First-principles data

We ran DD-PBE0 on HSE06 geometries on As on Ge's site next to a vacancy of Ge in diamond-cubic Ge (Fd-3m) (at the measured lattice, charge 0, spin 1/2, about Cs symmetry, nucleus: Ge with 4 Ge at 2.44 to 2.49 Å, 5.85 Å from the atom with the most spin, mean of 2 alike) (remark: probably depends on the cell's size; sensitive to the k-mesh; rough, as it's sensitive to the k-mesh; the isotropic part lacks core polarization) and found that its isotropic ⁷³Ge hyperfine coupling a is -7.64 MHz and its axial ⁷³Ge hyperfine coupling b (A∥ = a + 2b) is -2.05 MHz.

We ran r²SCAN on HSE06 geometries on Ru on Ge's site in rutile GeO2 (P42/mnm) (charge +1, spin 3/2, about D2h symmetry, nucleus: Ge with 6 O at 1.87 to 1.95 Å, 3.48 Å from the atom with the most spin, mean of 4 alike) (remark: the isotropic part lacks core polarization) and found that its isotropic ⁷³Ge hyperfine coupling a is -0.60 MHz and its axial ⁷³Ge hyperfine coupling b (A∥ = a + 2b) is -0.12 MHz.